First-principles data

| Crystal | Space group | Theory | Reflectivity at 450 nm [%] | Reflectivity at 550 nm [%] | Reflectivity at 633 nm [%] | Reflectivity at 650 nm [%] |
|---|---|---|---|---|---|---|
| Sb2Sc6Se3Te | C2/m | DFT (r2SCAN) | 34 | 30 | 32 | 33 |
| Ca2O2SbSe2 | C2/m | DFT (r2SCAN) | 25 | 29 | 25 | 25 |